Computed values

According to r2SCAN+rVV10, the surface obtained from bare a-HfO2 by exchanging 5.0 O per nm² for 2 F apiece (1.20 nm² cell) (remark: a rebuilt layer, which a real surface needn't reach; one patch of a glass that a learned potential made) has a surface-modification-induced change in vacuum level relative to the electrostatic potential at the slab center of 0.78 eV. According to LAK on r2SCAN geometries, an O atom (bonded to 2 In, 1 Ga and 1 Zn; 2.97 Å from the defect) at an O vacancy holding two H (charge 0; as two H on metals; the missing O was bonded to 1 Ga and 3 Zn; nearest metals Zn at 1.7 Å, Zn at 1.9 Å, Zn at 2.5 Å, Ga at 3.1 Å and In at 3.4 Å) in InGaZnO4 (amorphous) (remark: such values missed their lab check; a learned potential made the glass) has a ¹⁷O NMR quadrupolar coupling parameter C_Q of -1.51 MHz. At the HSE06 ΔSCF on r2SCAN+rVV10 geometries level, a surface O atom (bonded to 2 Al, and to N of the adsorbate; accepting an H bond from O; 0.1 Å below the adsorbate-free surface's top heavy atom) beside reacted NH (turned into NH2 (with H from the slab, on O)) on hydroxylated α-Al2O3(0001), with 15.3 bridging OH per nm² (coverage 0.73 per nm²) (remark: other products may be lower) shows an O 1s core-level binding energy (CLBE, from the surface's pre-adsorption vacuum level, aligned to one measured peak) of 536.09 eV and an O 1s binding energy shift relative to the substrate peak of 1.93 eV. According to harmonic transition-state theory on RPBE//rev-vdW-DF2, the reaction CH2CHCCH2* → CH2CCHCH* + H* on Ir(111) has a log10 of the forward rate coefficient in s⁻¹ at 200 °C of 6.5, a log10 of the forward rate coefficient in s⁻¹ at 300 °C of 7.6, a log10 of the forward rate coefficient in s⁻¹ at 400 °C of 8.4 and a common logarithm of the rate constant of the back reaction in s⁻¹ per site, at 300 °C and unit coverages of 7.5. According to DFT (r2SCAN), the fcc Cu(111) / 4 atomic planes of rock-salt TiC(001) / fcc Cu(111) junction (listed from the bottom up, matched at 5:3:5 surface cells, strained by up to 1.8%, each crystal's close-packed rows turned from the last one's by 14° then 14°, the two leads aligned) (remark: this method missed its lab check; an idealized interface) has a thermodynamic work of adhesion, upper copper on TiC of 1.99 J/m². According to r2SCAN+rVV10, the band of the Si-H stretch of SiH3 bonded to O (the higher in wavenumber of 2 such; 2 modes per cell) at the reacting site before the step O-SiH3* + H2O → O-SiH2(OH)* + H2 (earlier: SiH3(NiPr2) binds at O-H and loses NiPr2 as HNiPr2) on α-cristobalite SiO2(101) surface with 4.9 single silanol groups per nm² (1.6 nm² cell) (remark: such values missed their lab check in r2SCAN+rVV10) has an intensity-weighted mean harmonic frequency of 2242 cm-1, a ν_anh (Morse estimate) of 2166 cm-1 and a harmonic wavenumber after deuteration (H → D) of 1615 cm-1. According to DFT (r2SCAN), polar orthorhombic (Pca21) Hf0.5Zr0.5O2 with In on 18.8% of the cation sites and compensating vacancies on 4.69% of the O sites (stress-free, one quasi-random Hf13Zr13In6O61 cell, single domain, axis 1 the long one and 3 along the polarization as counted from fluorite) (remark: not checked against measurements; the polar phase is strongly distorted; a more distorted form of the stress-free polar phase is lower) has a piezoelectric stress coefficient e33 of -0.47 C/m², a piezoelectric stress coefficient e31 of -0.56 C/m², a piezoelectric stress coefficient e32 of -0.88 C/m², a piezoelectric stress coefficient e15 of -0.04 C/m² and a piezoelectric stress coefficient e24 of 0.49 C/m². According to ωB97M-V//ωB97X-D3(BJ), gaseous HfF2 (name: hafnium difluoride) has a hafnium 5d content of the orbital containing the added electron in the relaxed negative ion of 93 %, a proportion of the additional electron's orbital in the relaxed negative ion not described by the free atoms' occupied shells of 6 % and an excess-electron orbital RMS radius (optimised anion) of 1.6 Å. According to RPBE, an isolated Cu adatom on Mo(110) with 25% Pb in the top layer (remark: the same calculation in r2SCAN+rVV10 missed its lab check on metal adatoms; the added element's arrangement is assumed) has an adsorption energy relative to the free atom (negative = bound) of -2.632 eV. According to HSE06 on r2SCAN+rVV10 geometries, an unsupported 8-cation-layer ZrO2 (100) slab cleaved from the tetragonal P42/nmc phase (indexed on a 3.6 × 3.6 × 5.2 Å cell, at -1.5% biaxial strain, bare) (remark: not checked against measurements; the film left that phase as it relaxed, and what it became depends on the search; the k-mesh can miss a band edge) has a VBM depth below the mean vacuum level of the two faces of 6.55 eV, an E_ea averaged over the two sides of 1.59 eV and a calculated E_gap (counting any surface states) of 4.96 eV. At the r2SCAN on HSE06 geometries level, the (N(O) + V(O)) complex in tetragonal rutile SnO2 (charge +2, spin 1/2, about C2v symmetry, nucleus: O with 3 Sn at 2.04 to 2.07 Å, 3.45 Å from the atom with the most spin, mean of 2 alike) (remark: in a test radical the isotropic part was over 25% off the all-electron value) shows an isotropic ¹⁷O HFCC of 0.36 MHz and a ¹⁷O dipolar hyperfine coupling T (A∥ = a_iso + 2T) of -0.81 MHz. According to DFT (r2SCAN), ScNiC2 in P4/nmm (r2SCAN structure) has a mean Fermi velocity v_F of 4.14 ×10⁵ m/s. At the HSE06-D3(BJ)//r2SCAN+rVV10 level, the etch step (*Ge)(*Si)(*SiH)SiH + HCl(g) → (*Ge)(*SiH)SiHCl + *SiH (HCl breaking the Si-Si back bond; Ge in place of one of the site's Si neighbours) on Si(100)-(2×1):H with one H on each dimer atom (1.18 nm² cell) (remark: r2SCAN+rVV10 missed its lab check on barriers; a higher saddle may lie on the way; other bonds change too) shows a barrier height measured from the adsorbed state of 1.67 eV, an E_TS − E_separated reactants of 1.45 eV, an activation energy of the reverse reaction of 1.67 eV and a highest overall barrier between any state and a later state on the energy profile of 1.67 eV. At the DFT (r2SCAN) level, the (41-53) twin boundary in hcp Ru (remark: not checked against measurements) shows a separation energy of 4.65 J/m². According to r2SCAN+rVV10, the reaction HfCl4 → HfCl3* + Cl* at a full inhibitor layer of (dimethylamino)trimethylsilane (bound by SiMe3(NMe2) → SiC5H14N* + ½ H2; 2.0 per nm²), less one molecule per cell, on clean W(110) (1.48 nm² cell) (remark: not checked against measurements) has an energy of the transition state with respect to the separated reactants of -3.39 eV, a barrier height measured from the adsorbed state of 0.27 eV, a TS energy on the inhibited surface relative to that on the uninhibited surface, each at its best site of -0.37 eV and an energy change of reaction from isolated reactants to adsorbed products of -3.46 eV. According to ωB97M-V/SMD//B3LYP-D4 with 12 explicit outer waters, YF2(H2O)6⁺ (aq) (dodecahedral, singlet) has a net intrinsic atomic orbital charge of the outer-sphere water molecules of 0.31 e.